DFT results

Calculations on Cs2KMoF6 [Fm-3m, No. 225] with optPBE-vdW (remark: doubtful) yield a mean electron mass of 5.73 m_e.